Calculated properties

Crystal & Space group & System & Functional & Remark & Result \\
\hline
amorphous In-Zn-O with In:Zn = 1:5 & - & O atom (bonded to 2 In and 2 Zn; 2.84 Å from the defect) at two interstitial H from a split H2 (charge 0; as one H on metal and a hydroxyl; the metals nearest to either H are Zn at 1.6 Å, Zn at 2.4 Å, Zn at 2.5 Å, In at 2.6 Å and In at 2.7 Å) & r2SCAN & such values missed their lab check; a learned potential made the glass; includes a lasting rearrangement of the glass & nuclear quadrupole coupling constant C_Q of ¹⁷O 3.90 MHz; quadrupole asymmetry parameter η 0.80 \\
4H-carborundum & - & Sc at the Si position paired with Sc at the Si position (Sc(Si)–Sc(Si)), Si(k) and Si(k) sites, total magnetization 1 μ_B (q = -1) and 0 μ_B (q = -2) & HISS & the pair isn't bound at some charges; this method missed its lab check & trap level E_t − E_v (−/2−) 1.23 eV; trap depth E_c − E_t (−/2−) 2.46 eV \\
single Na atom on bare low-quartz SiO2(0001) whose surface is closed by siloxane bridges & - & - & rev-vdW-DF2 & the same calculation in r2SCAN+rVV10 missed its lab check on metal adatoms & E_ad, free-atom reference (negative for exothermic adsorption) -0.274 eV \\
theta-Al2O3 & C2/m & Si on Al's site next to Si on Al's site, charge +1, spin 1/2, on the Al site with 4 O at a mean 1.77 Å and the Al site with 4 O at a mean 1.77 Å, about Cs symmetry, nucleus: Al with 6 O at 1.86 to 2.00 Å, 3.31 Å from the atom with the most spin & HSE06 & this charge is never the stable one; the isotropic part lacks core polarization & isotropic ²⁷Al HFCC 72.4 MHz; ²⁷Al dipolar hyperfine coupling b (A_∥ = a_iso + 2b) 4.09 MHz \\
Mo diffusion along the symmetric tilt grain boundary of hcp Ru with boundary plane (10-13) and tilt axis [1-210] & - & - & PBEsol & the same calculation in r2SCAN missed its lab check & substitutional Mo energy relative to the most stable Mo site there 0.00 eV; energy of the Mo_Ru–V_Ru pair relative to the most stable Mo state there 2.19 eV \\
interstitial H in amorphous In-Sn-Zn oxide (In:Sn:Zn = 3:1:2) & - & 145-atom sample no. 2, Fermi level at the conduction band minimum, against ½H2 & HSE06 & a learned potential made the glass; the activation energy is too high, to judge by measurements on In-Ga-Zn oxides & E_f + E_m (lowest formation energy, long-range migration barrier), q = +1 -0.30 eV \\
aqueous H2O2/NH3 oxidation of the Si-H bond, with Si(SiH3)(OH)2-H as a cluster model of silicon & - & 3 extra waters included explicitly, relative to the preassociated etchant at 1 M, multistep oxidation path & PBE0-D3(BJ)/SMD//B3LYP-D4 & this method missed its lab check & Gibbs free energy of the reactant complex relative to the separated reactants at 25 °C 16.9 kJ/mol; ΔG‡(TS1) vs. separated reactants (Si–O formation, 25 °C) 53.2 kJ/mol; ΔG_IM relative to the sum of the isolated reactants (adduct intermediate, T = 25 °C) 27.0 kJ/mol; Gibbs free energy of TS2 (H–O formation, Si–H and O–O cleavage, H transfer) relative to the separated reactants at 25 °C 57.4 kJ/mol; Gibbs energy ΔG of the post-reactive complex relative to the reactants at infinite separation (25 °C) -427.6 kJ/mol \\
amorphous mixed oxide of indium, gallium and zinc in the atomic proportions 1:2:1 & - & O atom (bonded to 2 In and 1 Ga; 2.57 Å from the defect) at an O vacancy holding one H (charge -1; as H on metal; the missing O was bonded to 2 In and 1 Ga; nearest metals Zn at 1.6 Å, Ga at 1.7 Å, In at 2.3 Å, In at 2.5 Å and In at 3.7 Å) & r2SCAN & such values missed their lab check; a learned potential made the glass; metals trap two of the electrons, and in HSE06 such forms are almost never as stable as charge +1 & nuclear quadrupole coupling constant C_Q of ¹⁷O -3.64 MHz; quadrupole asymmetry parameter η 0.66 \\
otherwise clean InAs(001)-β2(2×4) & - & reaction H* + H* → H2(g) (recombinative desorption) at a threefold atom at the trench's edge and the dimer atom that it bears (In-H and As-H), 2.96 nm² cell & RPBE//r2SCAN+rVV10 & r2SCAN+rVV10 missed its lab check on barriers & activation barrier 1.38 eV; reverse activation energy from the adsorbed products 1.63 eV \\
wurtzite GaN & P63mc & Ce on Ga's site, charge +1, no free-carrier scattering, 1e20 defects/cm³ & PBEsol (partly with r2SCAN force constants) + T-matrix and Boltzmann transport & the same calculation in r2SCAN missed its lab check on dopants that give free carriers; the defect's scattering is probably a little low & mean inverse phonon lifetime at 1 THz from defect-induced force-constant changes alone 0.54 ns⁻¹; mean inverse phonon lifetime at 1.5 THz from defect-induced force-constant changes alone 3.5 ns⁻¹; mean inverse phonon lifetime at 2 THz from defect-induced force-constant changes alone 19 ns⁻¹; mean inverse phonon lifetime at 3 THz from defect-induced force-constant changes alone 210 ns⁻¹; mean inverse phonon lifetime at 4 THz from defect-induced force-constant changes alone 63 ns⁻¹; mean inverse phonon lifetime at 6 THz from defect-induced force-constant changes alone 33 ns⁻¹ \\
an O dangling bond (backed by one Si) near the interface of SiO2 on Si(001) (model 3) & - & 5.3 Å into the amorphous SiO2 from interface 1, total charge 0, reaction: O-H → bare O + H on a nearby anion & r2SCAN & one path at one site in one model; only H's modes are counted; not checked against measurements & forward-barrier shift from zero-point motion with hydrogen -0.088 eV; change in forward barrier height due to zero-point energy, deuterated -0.062 eV; zero-point shift of the backward barrier, protium -0.092 eV; ΔE_ZPE,rev (D) -0.065 eV; ZPE(final state) − ZPE(initial state), H isotope 0.004 eV; ZPE correction to the reaction energy (D) 0.003 eV \\
gaseous Ti(NMe2)(OH)2 & - & name: (dimethylamido)dihydroxotitanium & G0W0@ωB97X-D3(BJ)//ωB97X-D3(BJ) & not checked against measurements & binding energy of occupied level 7, counted from the highest, with levels of like energy grouped 13.7 eV; binding energy of occupied level 8, counted from the highest, with levels of like energy grouped 15.0 eV; binding energy of occupied level 9, counted from the highest, with levels of like energy grouped 15.3 eV; binding energy of occupied level 10, counted from the highest, with levels of like energy grouped 15.5 eV; binding energy of occupied level 11, counted from the highest, with levels of like energy grouped 16.0 eV; binding energy of occupied level 12, counted from the highest, with levels of like energy grouped 16.8 eV \\
the reaction Ru(acac)3* → Ru(CH3C(O)CC(CH3)O)(acac)2* + H* on Al-terminated RuAl(100) precovered with 2.5 CH3 per nm² & - & 1.61 nm² cell, acac: acetylacetonate & rev-vdW-DF2 & - & transition-state C–H bond length for the bond being broken 1.48 angstrom; modulus of the imaginary harmonic frequency of the transition structure on a rigid slab 1175 1/cm; net Bader charge of the adsorbate at the transition state -3.03 e; ZPE difference between transition state and initial state -0.19 eV \\
interstitial oxygen near the interface of a HfO2/SiO2 stack on Si0.75Ge0.25(001) strained to the Si lattice & - & 0.0 Å into the Si0.75Ge0.25 from interface 1, the upper (001) face of Si0.75Ge0.25 against SiO2, bonded to 2 Si at charge 0, bonded to 2 Si at charge -2 & HSE06 & one site in one model; its rebonding leaves an atom further out short of a bond; the defect moves or rebonds away from this site; not converged with the cell's size; this method missed its lab check & spacing of the (q/q−1) and (q+1/q) charge transition levels, U_eff = ε(q/q−1) − ε(q+1/q), at q = -1 -2.00 eV \\
initially bare Mo(211), after adsorbing 6.2 S per nm² & - & reaction H2S(g) → S(surface) + H2(g), 0.97 nm² cell & rev-vdW-DF2//r2SCAN+rVV10 & r2SCAN+rVV10 missed its lab check; r2SCAN+rVV10's magnetism here may be an artefact & average reaction energy from zero to this coverage -2.75 eV \\
the intermediate in the aqueous cleavage of the Si-O bond of Si(CH2OH)(OH)2-OSiH3 (a cluster model of a low-k film or a silane's monolayer) by acid hydrolysis with H3O⁺ & - & 3 further explicit waters, etchant at 1 mol/L, associative path; at this point: adduct & ωB97M-V/SMD//B3LYP-D4 & - & Wiberg bond order between the central Si and the leaving O 0.42; IAO charge on the central Si atom 1.78 e; IAO partial charge of the leaving oxygen atom -0.86 e \\